DFT results

c-[C(C)CHCHCHCHCH]* → CHCHCHCHCHCC* on Mo(110) | optB88-vdW//rev-vdW-DF2 (remark: the same calculation in rev-vdW-DF2 missed its lab check) | Ea from the adsorbed reactant 0.78 eV